Calculated properties

Q: What does PW91 give for trigonal AlCu2Ag in P3m1, #156 (remark: doubtful)?
A: The density of states within about 0.4 eV of the Fermi level is 0.252 states/eV per atom.

Q: What does r²SCAN give for monoclinic Ti4ScHf3Si8 in Pm, #6 ((001)-plane biaxial strain: +2.4%)?
A: The density of states within about 0.4 eV of the Fermi level is 0.390 states/eV per atom.

Q: What does GGA-PBE give for tetragonal Al7Cu2Ru5 in P4/mmm, #123 (remark: doubtful: the average over energy may be far from the value at the Fermi level itself, and can even change the other way)?
A: The density of states within about 0.4 eV of the Fermi level is 0.475 states/eV per atom.

Q: What does rev-vdW-DF2 give for W3Ti4MoSi8 in Pm?
A: The density of states within about 0.4 eV of the Fermi level is 0.639 states/eV per atom.

Task: estimate the vdW-DF-cx result for trigonal AlB2N3 in P3m1, #156 (remark: doubtful: the average over energy may be far from the value at the Fermi level itself, and can even change the other way).
Answer: density of states within about 0.4 eV of the Fermi level 0.180 states/eV per atom

Task: estimate the GGA-PBEsol result for tetragonal Al6Ni2PtRh3 in P4mm, #99 ((001)-plane biaxial strain: -0.75%).
Answer: density of states within about 0.4 eV of the Fermi level 0.381 states/eV per atom, energy relative to the unstrained cell 0.416 meV/atom and mean in-plane stress, positive in tension -0.821 GPa

Q: What does TPSS give for monoclinic Ru2NbZrSi2 in Pm, #6?
A: The density of states within about 0.4 eV of the Fermi level is 0.616 states/eV per atom.

Q: What does GGA-PBEsol give for trigonal AlMn7Sc4 in P-3m1, #164 (uniaxially strained by -2% along [11-20])?
A: The density of states within about 0.4 eV of the Fermi level is 1.102 states/eV per atom, the energy relative to the unstrained cell is 2.624 meV/atom and the uniaxial stress, positive in tension is -3.067 GPa.

Task: estimate the r2SCAN+rVV10 result for trigonal Bi2PCl in P3m1, #156.
Answer: density of states within about 0.4 eV of the Fermi level 0.365 states/eV per atom

Q: What does GGA-PBE give for rock-salt cupric oxide?
A: The density of states within about 0.4 eV of the Fermi level is 0.766 states/eV per atom and the highest zone-centre vibration of the computed cell is 365.9 cm⁻¹.

Task: estimate the r²SCAN result for PdCu7In4 in P-3m1 (-1% uniaxial strain along [11-20]).
Answer: density of states within about 0.4 eV of the Fermi level 0.220 states/eV per atom

Q: What does WC give for monoclinic Ir3WO8 in P2/m, #10?
A: The density of states within about 0.4 eV of the Fermi level is 0.504 states/eV per atom.